Calculated properties

A surface Rh atom (bonded to H and 9 Rh; level with the adsorbate-free surface's top heavy atom; one of 6 alike) beside reacted AsH3 (split into As (on Rh) and 3 × H (on Rh)) on clean Rh(111) surface (surface coverage 1.01 nm⁻²) was studied in r2SCAN+rVV10 (remark: other products may be lower), where its bond distance R(Rh–H) equals 1.85 Å, its smallest bond length d(Rh–Rh) equals 2.61 Å and its longest Rh–Rh bond equals 2.74 Å.